Calculations on Ga2Ni5Y12 (Imm2, #44) with r²SCAN yield a formation energy of -0.34 eV per atom.
With HSE, we obtain for HfMnO3 (R3c, #161) a calculated band gap of 4.61 eV.